Computed values

The (10-10) surface of Ta3AlC2 [P63/mmc] was studied in r²SCAN, where its work function Φ equals 3.88 eV.